DFT results

PBEsol predicts that the (110) surface of SrCaAuAg (F-43m) (5.2 Å film) has a mean nearest-neighbor separation of 2.953 Å, a slab thickness between the outermost nuclei of 3.458 Å and a shortest interatomic distance of 2.903 Å.
r²SCAN+D3(BJ) gives a two-dimensional crystal of GeSeTe (No. 156) (thickness of 4 layers) a mean nearest-neighbor separation of 2.652 Å, a thickness between the outermost atoms of 22.93 Å and a mean interlayer distance of 6.553 Å.
PBEsol gives the Co<sub>5</sub>NiRh<sub>2</sub>(11-20) surface (No. 160) (slab thickness = 3.8 Å) a mean nearest-neighbor separation of 2.337 Å, a slab thickness between the outermost nuclei of 2.523 Å and a shortest interatomic distance of 2.217 Å.
r2SCAN predicts that the BaNi<sub>2</sub>Si(10-10) surface (No. 194) (slab thickness = 13.9 Å) has a mean nearest-neighbor separation of 2.491 Å, a slab thickness between the outermost nuclei of 13.21 Å and a shortest interatomic distance of 2.293 Å.